vacuum-separated ZrO<sub>2</sub> (-111) slab containing 5 cation layers and constructed from the monoclinic structure (space group P21/c), with 3 NH3 taken up on each face per 44 Å² cell
functional: r2SCAN+rVV10
remark: not checked against measurements
mean bond length in cation layer 1 (counted from the surface, mean of both faces): 2.157 Å
mean bond length in cation layer 2 (counted from the surface, mean of both faces): 2.142 Å
mean bond length in cation layer 3 (counted from the surface, mean of both faces): 2.141 Å

amorphous indium gallium zinc oxide with an atomic ratio of In:Ga:Zn = 2:1:2, O atom (bonded to 3 Zn; 2.75 Å from the defect) at interstitial H (charge +1; as a hydroxyl; nearest metals In at 2.6 Å, In at 2.7 Å, Zn at 2.7 Å, Zn at 2.8 Å and Zn at 3.0 Å)
functional: HSE06 on r2SCAN geometries
remark: such values missed their lab check; a learned potential made the glass
quadrupole coupling C_Q of ¹⁷O: 3.15 MHz

a-SiO<sub>2</sub> surface, OH coverage 4.1 nm⁻², etch step (*O)3Si(OH) + FNO(g) → (*O)3SiF + OH(NO)(g) (FNO replacing OH), at a site where one Si atom starts bonded to O at 1.59, O at 1.61, O at 1.64, O at 1.65 Å, 1.45 nm² cell
functional: ωB97M-V//r2SCAN+rVV10 with a CCSD(T) cluster correction
remark: r2SCAN+rVV10 missed its lab check on barriers; a lower path may exist; one patch of a glass that a learned potential made; one site of one small amorphous model; the saddle may be that of another motion; the surface is metastable, as it has a lower form
activation barrier (from the adsorbed state): 0.68 eV
transition-state energy (relative to the separated reactants): 0.22 eV
reverse barrier (from the adsorbed products): 1.00 eV
overall barrier (largest rise from any state to a later one, desorption included): 0.78 eV

bilayer of α-In2Se3-type Ga2S3 (fourfold side up) on α-In2Se3-type Ga2S3 (fourfold side down) sliding from AbBcA BcAaB to AbBcA CaBbC stacking, sites lettered from the bottom, anions in capitals
functional: r2SCAN+rVV10
remark: not checked against measurements
lattice constant (fixed at the lone layer's): 3.593 Å
magnitude of the electrostatic potential step across a lone α-In2Se3-type Ga2S3 layer on this lattice: 1.596 V
interlayer binding energy (in AbBcA BcAaB stacking): 16.88 meV/Å²

native oxide of molybdenum, modeled as amorphous MoO<sub>3</sub> with 4.1 OH per nm², reaction Ru(C6H6)(chd) → C12H13Ru* + H* (by C-H scission; Ru(C6H6)(chd) = (benzene)(1,3-cyclohexadiene)ruthenium), 1.46 nm² cell
functional: HSE06-D3(BJ)//r2SCAN+rVV10
remark: r2SCAN+rVV10 missed its lab check on barriers; a lower path may exist; its electronic state is in doubt; one patch of a glass that a learned potential made
activation barrier (from the adsorbed state): 1.51 eV
transition-state energy (relative to the separated reactants): -0.14 eV

gas-phase dissociation PH2(NHtBu) → PH2 + NHtBu
functional: CCSD(T)//ωB97X-D3(BJ)
remark: not checked against measurements
bond dissociation energy at 0 K: 3.04 eV

amorphous InGaZnO4 (cooled at 3 K/ps), O atom (bonded to 3 In and 1 Ga; 3.07 Å from the defect) at an O vacancy holding one H (charge +1; as H on metal; the missing O was bonded to 2 In and 1 Zn; nearest metals Zn at 2.1 Å, In at 2.1 Å, In at 2.1 Å, Ga at 3.0 Å and Zn at 3.5 Å)
functional: HSE06 on r2SCAN geometries
remark: such values missed their lab check; a learned potential made the glass
quadrupole coupling C_Q of ¹⁷O: 2.05 MHz

wurtzite gallium mononitride, Rh<sub>i</sub>, net spin 2 μB at charge +1 and 1 μB at charge 0
functional: DFT (r2SCAN)
remark: this method missed its lab check
transition level above valence band (+1/0): 1.31 eV
transition level below conduction band (+1/0): 1.06 eV

the gas-phase reaction ReCl5 → ReCl4 + Cl
functional: PBE0-D3(BJ)
remark: a ground state's spin is unsure
bond dissociation enthalpy at 298 K: 263.7 kJ/mol
reaction entropy at 298 K and 1 bar: 148 J/(mol K)

the aqueous cleavage of the Si-C bond of Si(OSiH3)2(OH)-CH3 (a cluster model of a low-k organosilicate) by F⁻, 3 further explicit waters, etchant at 1 mol/L, associative path
functional: ωB97M-V/SMD//B3LYP-D4
remark: this method missed its lab check
gas-phase electronic part of the Gibbs energy barrier at 25 °C: 26.8 kJ/mol
continuum solvation part of the Gibbs energy barrier at 25 °C: 80.0 kJ/mol
zero-point part of the Gibbs energy barrier at 25 °C: 1.3 kJ/mol
thermal enthalpy part of the Gibbs energy barrier at 25 °C: -3.5 kJ/mol
entropic (-TΔS) part of the Gibbs energy barrier at 25 °C: 64.9 kJ/mol

O_1/α-Al<sub>2</sub>O<sub>3</sub>(0001) (adatom on the bare support)
functional: transition-state theory on r2SCAN+rVV10
remark: this method missed its lab check on barriers
rate per path of hopping in the easiest direction (25 °C): 3.9e-12 s⁻¹
rate per path of hopping in the easiest direction (100 °C): 3.2e-07 s⁻¹
rate per path of hopping in the easiest direction (250 °C): 0.13 s⁻¹
rate per path of hopping in the easiest direction (400 °C): 170 s⁻¹

one Cl atom replacing one O atom in amorphous In-Ga oxide (In:Ga atomic ratio 2:1), at an O site originally bonded to In at 2.16 Å, In at 2.17 Å, In at 2.25 Å, In at 2.30 Å, Fermi level at the conduction band minimum, against ½Cl2 and ½O2
functional: DFT (r2SCAN)
remark: a learned potential made the glass; not checked against measurements; one site in one model; may include the glass's own relaxation
formation energy (charge +1): 1.68 eV

amorphous HfO<sub>2</sub> surface bearing 6.7 OH groups per nm², reaction [C5H7O2]* + Ru(tmm)(CO)3 → [C5H7O2]Ru(tmm)(CO)2* + CO (Ru(tmm)(CO)3 = tricarbonyl(trimethylenemethane)ruthenium) at a full inhibitor layer of acetylacetone (enol) (bound by Hacac + OH* → C5H7O2* + H2O; 3.3 per nm²), less one molecule per cell,, 1.19 nm² cell
functional: rev-vdW-DF2//r2SCAN+rVV10
remark: not checked against measurements; an unconfirmed saddle; one patch of a glass that a learned potential made
transition-state energy (relative to the separated reactants): 1.88 eV
activation barrier (from the adsorbed state): 2.30 eV

ullmannite-type NiSbSe, r2SCAN structure
functional: r2SCAN + SOC
ballistic conductance per area (across the (001) plane): 0.346 ×10¹⁵ S/m²
ballistic conductance per area (across the (110) plane): 0.317 ×10¹⁵ S/m²
ballistic conductance per area (across the (111) plane): 0.322 ×10¹⁵ S/m²

β-Si3N4(0001) with 6.0 OH and 6.0 NH per nm², reaction O-H* + Ru(EtCp)2 → O-Ru(EtCp)* + EtCpH (Ru(EtCp)2 = bis(ethylcyclopentadienyl)ruthenium), 1.50 nm² cell, gas at 10 Pa
functional: transition-state theory on HSE06-D3(BJ)//r2SCAN+rVV10
remark: r2SCAN+rVV10 missed its lab check on sticking probabilities; the slab has a lower form
log10 of the net rate per site in s⁻¹, ignoring competing reactions (150 °C): -18.6
log10 of the net rate per site in s⁻¹, ignoring competing reactions (250 °C): -14.1
log10 of the net rate per site in s⁻¹, ignoring competing reactions (350 °C): -11.0
log10 of the net rate per site in s⁻¹, ignoring competing reactions (450 °C): -8.9

bare W(110), reaction RuCp2 → C10H9Ru* + H* (by C-H scission; RuCp2 = bis(cyclopentadienyl)ruthenium), 1.13 nm² cell
functional: optB88-vdW//r2SCAN+rVV10
remark: not checked against measurements
reaction energy (from the separated reactants to the adsorbed products): -3.50 eV

adsorbate-free Mo(110), S atom (in C4H9S; bonded to C, and to 3 Mo of the surface) of reacted BuSH (split into C4H9S (on Mo) and H (on Mo)), coverage 0.89 per nm²
functional: PBEsol ΔSCF on r2SCAN+rVV10 geometries
remark: not checked against measurements; other products may be lower
core-level S 2p3/2 binding-energy shift (relative to S bonded to H and C in gaseous BuSH, after adding the adsorbate-free surface's work function): -1.53 eV

gas-phase dissociative ionization e⁻ + HfCp2F2 → HfCpF2 + Cp⁺ + 2 e⁻
functional: B2GP-PLYP-D3(BJ)//ωB97X-D3(BJ)
remark: not checked against measurements
thermochemical threshold energy at 0 K: 12.33 eV

one N atom replacing one O atom in amorphous In-Zn oxide (In:Zn atomic ratio 1:5), at an O site originally bonded to Zn at 1.90 Å, Zn at 1.91 Å, Zn at 1.92 Å, In at 2.30 Å
functional: hybrid DFT (HSE06)
remark: a learned potential made the glass; not checked against measurements, and a related check on crystals missed; a single hole may be bound too weakly; one site in one model; may include the glass's own relaxation
effective correlation energy U: -0.02 eV

a Si dangling bond (backed by two O and one Si) near the interface of SiO2 on Si(110), 1.4 Å into the amorphous SiO2 from interface 1, total charge 0, reaction: Si• + H2O → Si-OH + H
functional: HISS
remark: one path at one site in one model; the released atom ends up bonded, not free; an end point may not be fully relaxed; the path dips below its start; not checked against measurements
energy of the initial state relative to the neutral dangling bond alone and H2O in the gas: -0.16 eV

gas-phase reaction [WOF4]2 → 2 WOF4
functional: a collision-limit estimate on CCSD(T)//PBE0-D3(BJ)
remark: not checked against measurements
log10 of an upper bound on the high-pressure rate constant in s⁻¹ (200 °C): 10.8
log10 of an upper bound on the high-pressure rate constant in s⁻¹ (300 °C): 12.1
log10 of an upper bound on the high-pressure rate constant in s⁻¹ (400 °C): 13.1

CaNi2Si2 (space group I4/mmm), (101) top surface, current along [010], single crystal with fully diffuse surfaces
functional: r2SCAN + a Boltzmann size-effect model
remark: not checked against measurements; its bulk resistivity comes from a calculation that missed its lab check
square-wire resistivity at 295 K (5 nm wide): 30.2 μΩ cm
square-wire resistivity at 295 K (10 nm wide): 21.9 μΩ cm
square-wire resistivity at 295 K (20 nm wide): 17.7 μΩ cm

H occupying a lattice O site in a metal/oxide/metal stack of monoclinic HfO<sub>2</sub>(010) with W(110) contacts and a surplus of 5.6 O atoms per nm², 1.8 Å from the electrode's outer plane at interface 1, at a site bonded to 2 Hf + 2 W, 9.4×10¹³ per cm²
functional: DFT (r2SCAN)
remark: one site in one model
number of Bader electrons that the electrode gains from the defect: 0.78
length of the H atom's shortest bond, to W: 1.87 Å
Bader charge of the H atom: -0.59 e

twin boundary on the (11-22) plane of WC-structure WC
functional: RPBE
remark: not checked against measurements
grain boundary energy: 3.337 J/m²

the reaction Ru(CH2CHCHCH2)(CO)3(g) + 11/2 O2(g) → Ru(s) + 7 CO2(g) + 3 H2(g)
functional: CCSD(T) with measured sublimation enthalpies
reaction enthalpy at 298 K: -24.47 eV

dissociation of adsorbed SiClCH3 into SiCH3* and Cl* on Si-terminated t-WSi2(112) (tetragonal)
functional: r2SCAN+rVV10//rev-vdW-DF2
remark: the same calculation in rev-vdW-DF2 missed its lab check
activation barrier from the adsorbed reactant: 0.37 eV

4H-carborundum (space group P6<sub>3</sub>mc, hexagonal), N<sub>C</sub>–N<sub>i</sub> center, 4H polytype, charge +1, spin 1/2, on the quasi-cubic site of C, about Cs symmetry, nucleus: Si with 4 C at 1.80 to 1.88 Å, 1.8 Å from the atom with the most spin, mean of 2 alike
functional: hybrid DFT (HSE06)
net spin on the atom (in its Voronoi cell): 0.008 electrons
net s spin on the atom (in its PAW sphere): -0.004 electrons
net p spin on the atom (in its PAW sphere): -0.011 electrons
net d spin on the atom (in its PAW sphere): 0.012 electrons

the reaction SiH4* + Br* → SiH3* + HBr* on Si-terminated Mo3Si(110)
functional: optB88-vdW//rev-vdW-DF2
remark: the same calculation in rev-vdW-DF2 missed its lab check
activation barrier from the separately adsorbed reactants: 1.40 eV

Mo(NH<sub>2</sub>)(HF)F<sub>5</sub>(ads) on β-Mo<sub>2</sub>N(001) (Mo/N-term.)
functional: rev-vdW-DF2
remark: some starts fell apart, so it may be short-lived
shortest bond from adsorbate F to surface Mo: 2.08 Å
shortest bond from adsorbate N to surface Mo: 2.18 Å
longest Mo-F bond length within the adsorbate: 2.49 Å
Mo-N bond length within the adsorbate: 2.09 Å

cyclo[CCCH<sub>2</sub>CHCHCHCH<sub>2</sub>CH](ads) + O(ads) → cyclo[CCCH<sub>2</sub>CHCHCCH<sub>2</sub>CH](ads) + OH(ads) on Rh(111)
functional: RPBE//rev-vdW-DF2
activation barrier from the separately adsorbed reactants: 1.54 eV

a regular Si-O bond near the interface of SiO2 on Si0.75Ge0.25(001) strained to Si, 0.6 Å into the Si0.75Ge0.25 from interface 1, total charge 0, reaction: Si-O + H2 → Si-H + H-O
functional: RPBE + transition-state theory with a kT/h prefactor
remark: one path at one site in one model; the reactants have a lower arrangement; not checked against measurements
log10 of the zero-point-corrected forward rate per second (at 125 °C): -15.1
log10 of the zero-point-corrected forward rate per second (at 400 °C): -3.4

the reaction SiH3SiH2SiH2* → SiH2SiH2* + SiH3* on Si/Ti-terminated C54-TiSi2(131) (axes a < b < c)
functional: optB88-vdW//rev-vdW-DF2
remark: not checked against measurements; a bond is so stretched that an adsorbate may be little more than its pieces
reaction energy (each species adsorbed separately): -0.60 eV